Crystal, Space group, System, Method, Remark, "Relaxed cleavage energy (sum over both faces, 1×1 cell) [J m⁻²]", sum of the unrelaxed surface energies of the two cleavage faces (γ1 + γ2) [J m⁻²], Rigid-block cohesive strength estimated at the separation of maximum traction in r2SCAN [GPa]
Cu, Fm-3m, "cleavage on the (311) plane, cut between atomic planes 1.08 Å apart", RPBE on rescaled r2SCAN geometries, not checked against measurements, 2.64, 2.72, 17.7